The point defect H$_{i}^{0}$ in Nb$_5$TaP$_6$ (space group C2) (36-atom cell, from the pure elements) was studied in PET-OMAD-S (machine-learned potential), where its formation energy equals -0.1 eV. Within DFT-r2SCAN, the point defect Vac$_{P}^{0}$ (next to 6 Pd and 3 Sc) in PdScP (space group P31m) (27-atom cell, from the pure elements) is found to have a formation energy of 2.0 eV. Within DFT-PBEsol, the point defect Hg$_{S}^{0}$ (site 3 of 3) in Zn$_5$HgS$_3$Se$_3$ (space group Pmm2) (24-atom cell, from the pure elements) is found to have a formation energy of 2.6 eV. The point defect Vac$_{Al}^{0}$ in AlPt$_2$ (space group I4/mmm) (27-atom cell, Al-rich) was studied in SevenNet-l3i5 (machine-learned potential), where its formation energy equals 2.8 eV. Within DFT-HSE06, the point defect Rh$_{Ga}^{0}$ in Ga$_3$PdRh$_2$Sc$_3$ (space group P31m) (27-atom cell, from the pure elements) (remark: doubtful: it includes the strain energy of another functional's geometry) is found to have a formation energy of 0.3 eV. A neutral Zn-on-La antisite in LaZnPS (space group R-3m) (32-atom cell, from the pure elements) was studied in PET-OMat-S (machine-learned potential), where its formation energy equals 4.1 eV. The point defect Vac$_{Sb}^{0}$ (site 2 of 3) in ZnY$_2$Sb$_4$ (space group P$\bar{4}$m2) (28-atom cell, from the pure elements) was studied in DFT-r2SCAN, where its formation energy equals 0.8 eV. A neutral Ag-on-Pt antisite in PtPdAgGa (space group P4mm) (32-atom cell, from the pure elements) was studied in DFT-PBEsol, where its formation energy equals 0.8 eV. Within SOGGA, the point defect Vac$_{Sc}^{0}$ (site 1 of 2) in ScLa$_3$O$_6$ (space group R$\bar{3}$) (40-atom cell, from the pure elements) (remark: doubtful: it includes the strain energy of another functional's geometry) is found to have a formation energy of 13.1 eV. The point defect Cu$_{i}^{0}$ in Cd$_2$SeTe (space group Pm) (24-atom cell, from the pure elements) was studied in MACE-MPA-0 (machine-learned potential), where its formation energy equals 1.2 eV. The point defect Ir$_{Cu}^{0}$ in Ga$_2$CuIr$_2$MnTi$_2$ (space group P$\bar{4}$m2) (32-atom cell, from the pure elements) was studied in DFT-r2SCAN, where its formation energy equals -0.9 eV. The point defect H$_{i}^{0}$ in GaAg$_8$ (space group I4/mmm) (27-atom cell, Ga-rich) was studied in DFT-HSE06 (remark: doubtful: it includes the strain energy of another functional's geometry), where its formation energy equals 0.8 eV. A neutral Co vacancy in CaCoMnGe2 (space group I-4m2) (25-atom cell, from the pure elements) was studied in DFT (LDA) (remark: doubtful: it includes the strain energy of another functional's geometry), where its formation energy equals 1.2 eV. A neutral N interstitial in Hf5ZrN6 (space group R32) (48-atom cell, from the pure elements) was studied in DFT-PBEsol, where its formation energy equals 2.8 eV. The point defect Va$_{Te}^{0}$ (site 3 of 4) in VMo$_3$Te$_8$ (space group P$\bar{6}$m2) (36-atom cell, from the pure elements) was studied in DFT-r2SCAN (remark: doubtful: it includes the strain energy of another functional's geometry), where its formation energy equals 1.8 eV. Within MS2, the point defect Vac$_{O}^{0}$ (site 4 of 4) in Sn$_6$GeO$_8$ (space group P6$_3$mc) (30-atom cell, from the pure elements) (remark: doubtful: it includes the strain energy of another functional's geometry) is found to have a formation energy of 3.4 eV. Within DFT-PBEsol, the point defect Vac$_{Mg}^{0}$ in BiMgRb (space group P4/nmm) (24-atom cell, from the pure elements) (remark: doubtful) is found to have a formation energy of 2.1 eV. The point defect Vac$_{O}^{0}$ (site 2 of 5) in NbAlSc$_2$O$_7$ (space group Cm) (33-atom cell, from the pure elements) was studied in MACE-MPA-0 (machine-learned potential), where its formation energy equals 5.7 eV. A neutral Pd-on-Cr antisite in CrPtPdNi (space group F222) (32-atom cell, from the pure elements) was studied in SevenNet-0 (machine-learned potential), where its formation energy equals 0.4 eV. The point defect Vac$_{Ga}^{0}$ (site 7 of 7) in Ga$_7$P$_3$AsSb$_3$ (space group Cm) (42-atom cell, from the pure elements) was studied in DFT-HSE06 (remark: doubtful: it includes the strain energy of another functional's geometry), where its formation energy equals 2.8 eV. Within DFT-HSE06, the point defect Vac$_{In}^{0}$ in In$_2$PdHf$_6$ (space group P$\bar{6}$2m) (27-atom cell, from the pure elements) (remark: doubtful: it includes the strain energy of another functional's geometry) is found to have a formation energy of 2.7 eV. Within DFT-PBEsol, the point defect P$_{i}^{0}$ in VRbP$_2$S$_7$ (space group C2) (33-atom cell, from the pure elements) is found to have a formation energy of 0.7 eV. Within r2SCAN+rVV10, the point defect Vac$_{Ni}^{0}$ in NiRu$_3$La$_2$ (space group R$\bar{3}$m) (24-atom cell, from the pure elements) is found to have a formation energy of 1.5 eV. The point defect Vac$_{Hf}^{0}$ (site 1 of 3) in TiHf$_2$N$_2$O$_3$ (space group Amm2) (48-atom cell, from the pure elements) was studied in MACE-MPA-0 (machine-learned potential), where its formation energy equals 8.3 eV.